First-principles data

Cu(110) under 3% of biaxial compression was studied in r²SCAN+rVV10, where its work function Φ equals 4.3 eV.
A substitutional Li impurity at the Ga site (LiGa) in CuAu-I GaAlAs2 (atomically ordered alloy) was studied in HSE (remark: a further charge may be stable), where its most positive thermodynamically stable charge state equals 0.00 e and its lowest stable charge state equals -2 e.
Within r²SCAN+rVV10, the band of the wag of SbH2 bonded to Si (one mode per cell) at the reacting site after the step SbH3(g) → SbH2* + H* (at the two atoms of one dimer (bare Si and bare Si)) on clean Si(001)-2×1 (2.4 nm² cell) (remark: the product may have lower forms) is found to have a harmonic vibrational frequency of 512 1/cm and a harmonic frequency of the deuterated isotopologue (D replacing H) of 401 1/cm.
the gas-phase dissociative ionization e⁻ + GeMe3(dmae) → GeMe3⁺ + dmae + 2 e⁻ (dmae: 2-dimethylaminoethoxo) was studied in ωB97M-V//ωB97X-D3(BJ) (remark: not checked against measurements), where its reaction threshold energy from thermochemistry at 0 K equals 10.25 eV.
One CH4 molecule in methylated silica glass (SiCOH) with three Si atoms per methyl group (simulation cell Si30C10O55H30) (guest at the transition state in a single cell's bottleneck, centred 1.53 Å from the closest atom of the undisturbed network, shortest nonbonded contact H···H = 2.12 Å) was studied in r²SCAN+rVV10 (remark: the glass is a bond-switching model; a lower path may be missing), where its highest harmonic vibrational wavenumber of the guest in the rigid glass equals 3230 1/cm, its 2nd highest harmonic vibrational wavenumber of the guest in the rigid glass equals 3170 1/cm, its 3rd largest harmonic wavenumber of the guest species with the host immobilized equals 3150 1/cm, its guest harm. vib. freq. (4th highest, glass fixed) equals 3040 1/cm, its guest harm. vib. freq. (5th highest, glass fixed) equals 1550 1/cm and its guest harm. vib. freq. (6th highest, glass fixed) equals 1550 1/cm.
Within RPBE//rev-vdW-DF2, NO adsorbed at the Al-terminated γ-TiAl(110) surface (remark: the same calculation in rev-vdW-DF2 missed its lab check) is found to have an adsorption energy E_ads (negative = bound) of -2.85 eV and a ΔE_form with NH3, H2O and H2 gases as the energy reference of 1.25 eV.
P6_3mc GaN with a substitutional Ge_Ga concentration of 9.2×10²⁰ cm⁻³ (2.08% of Ga sites) (neutral dopants in a periodic supercell, undoped r2SCAN lattice parameters, without SOC) was studied in HSE06 on r²SCAN geometries (remark: not checked against measurements), where its M_rms·V_cell for dopant scattering of electrons (q = 0.61 Å⁻¹, states 1.21 eV from E_c) equals 72 eV Å³.
Within r²SCAN+rVV10//rev-vdW-DF2, MoO2(HBr)(NH2)* dissociation to MoO2(NH2)* + HBr* on β-Mo2N(001) (Mo/N termination) (remark: the same calculation in rev-vdW-DF2 missed its lab check; only an estimate, as no saddle converged; further bonds break past the saddle) is found to have an activation energy from the adsorbed reactant of 0.18 eV.
An N atom (in C6H18N3Ti; bonded to 2 C and Ti, and to Zn of the surface; one of 2 alike) of reacted Ti(NMe2)4 (split into C6H18N3Ti (on O and Zn) and C2H6N (on Ga)) on bare amorphous InGaZnO4 (coverage 0.86 per nm²) was studied in HSE06 ΔSCF on r²SCAN+rVV10 geometries (remark: not checked against measurements; one small patch, and a learned potential made the glass; other products may be lower), where its N 1s binding energy shift relative to N bonded to 2 C and Ti in gas-phase TDMAT equals 1.95 eV.
Within r²SCAN, the H–N complex (H_i–N_O) in α-quartz silicon dioxide (charge 0, atom: O with 2 Si at 1.62 Å, 2.3 Å from the defect) is found to have a ground-state q_Bader(O) of -1.62 e and a Bader charge difference Δq of O (defective minus pristine crystal) of 0.00 e.
the gas-phase dissociative electron attachment e⁻ + VBr3 → VBr2⁻ + Br was studied in CCSD(T)//ωB97X-D3(BJ) (remark: not checked against measurements; some of this molecule's thresholds have a large triples correction), where its reaction threshold energy from thermochemistry at 0 K equals 1.20 eV.
Within HSE06 ΔSCF, a Ge atom (bonded to 2 Si at 2.43 to 2.45 Å and 1 Ge at 2.50 Å; 1.8 Å from the defect's centre; 5.9 Å into the Si0.75Ge0.25 from the interface) at a Si vacancy (charge -2; 4.8 Å into the Si0.75Ge0.25 from the interface) in a stack of SiO2 on Si0.75Ge0.25(001) strained to Si (remark: atoms' shifts narrowly missed their lab check; one small model of the interface; the alloy is an ordered stand-in) is found to have a Ge 2p core-level shift relative to the same atom in the defect-free structure of -1.21 eV.